Computed values

Q: What does r2SCAN + SOC give for holes in orthorhombic InScSe3 in Cmc21, #36 (remark: The undoped crystal's own electrons and holes change the coefficient by 10 μV/K or more up to 10¹⁹ per cm³ at 900 K, and the second set's often at heavier doping and lower temperature too. Those values hang on the gap, and on giving electrons and holes the same relaxation time. r2SCAN usually makes a gap too narrow. HSE06 gives these bands a gap of 1.29 eV)?
A: The 900 K Seebeck coefficient when doped to 1e+18 carriers per cubic centimeter is 195 uV/K, the 900 K Seebeck coefficient when doped to 1e+19 carriers per cubic centimeter is 419 uV/K, the 900 K Seebeck coefficient when doped to 1e+20 carriers per cubic centimeter is 240 uV/K and the 900 K Seebeck coefficient when doped to 1e+21 carriers per cubic centimeter is 96 uV/K.